[r²SCAN] intermetallic ZrAl (No. 225), non-spin-polarized: D_calc = 4.55 g/cm^3, crystal binding energy relative to isolated atoms = 4.61 eV per atom, total density of states (TDOS) at E_F = 0.806 per eV per atom; vs observed: ZrAl (Cmcm): density = 5.022 g/cm³ (X-ray density)
[r²SCAN] double perovskite IrMgLa2O6(010): specific surface energy = 1.48 J m-2
[r²SCAN] Ba3Ge4Ta6O26 (No. 189): formation energy per atom = -2.82 eV per atom
[r²SCAN] intermetallic HoMgNi (No. 189): shear modulus = 18 GPa, Young's modulus of elasticity = 51 GPa
[r²SCAN] zinc rhodium oxide spinel: D_calc = 7.20 g/cm^3, crystal binding energy relative to isolated atoms = 4.53 eV per atom
[PBEsol] intermetallic Y2In(21-30) (No. 194): specific surface energy = 1.12 J m-2
[r²SCAN] β-diniobium carbide (No. 162), dilute Sn dopant: Sn solution enthalpy = 3.03 eV, dissolution energy of tin at saturation = 3.29 eV, relaxation volume of the Sn solute = 2.7 Å³
[r2SCAN+rVV10] WSe7F48(10-14) (No. 148): specific surface energy = 0.12 J m-2